Within LDA, WO3 (P-421m) is found to have a calculated largest spacing between adjacent energy levels near the Fermi level of 1.208 eV and a calculated energy separation between the highest filled and lowest empty states of 1.208 eV. When WO3 (P21/c) is measured, the band gap is 2.6 eV.